{"compound": "reaction HCOOH* → HCO* + OH* on Ir(111) precovered with 2.5 Me-amd per nm²", "system": "1.61 nm² cell, Me-amd: N,N'-dimethylacetamidinate", "method": "harmonic transition-state theory on RPBE//rev-vdW-DF2", "log10 of the forward rate constant in s⁻¹ at 200 °C": -0.9, "log10 of the forward rate constant in s⁻¹ at 300 °C": 1.0, "log10 of the forward rate constant in s⁻¹ at 400 °C": 2.4, "log10 kb (s⁻¹ per site, unit coverages) at 300 °C": 7.0}
{"compound": "the sublimation Sn3(Me)6S3(s) → Sn3(Me)6S3(g)", "system": "molecular crystal, space group P43212, 4 formula units per primitive cell", "method": "rev-vdW-DF2", "remark": "this method missed its lab check on differences between like compounds; this functional's sublimation energies depend on the pseudopotentials", "solid-to-gas enthalpy change at 298 K [kJ/mol]": 113.7}